First-principles data

formula; space group; functional; film's extinction coefficient k at 248 nm; film's refractive index n at 248 nm
hexagonal TiFeAs; P-62m; r2SCAN, with independent particles; 1.94; 2.46
SrIrSnH2; P63/mmc; r2SCAN, with independent particles; 1.67; 1.82
Y3GeN2; P63/mmc; r2SCAN, with independent particles; 1.29; 2.13
tetragonal trirutile CrTa2O6; -; r2SCAN with the gap of HSE06, with independent particles; 0.27; 2.51